First-principles data

r2SCAN shifted to the HSE06 gap+SOC predicts that Mg₂AtBr₃ [P-3m1] has a RI at 589 nm (polarization ⊥ c) of 2.01 and a real part of the refractive index for E ∥ c at 589 nm of 1.99.